## H2S on unpassivated, bare Nb(110), adsorbed as the whole molecule, 0.81 per square nanometre
vdW-DF2 results
remark: at best metastable, as a reacted form is lower in r2SCAN+rVV10
closest bonding distance of adsorbate S to surface Nb: 2.65 Å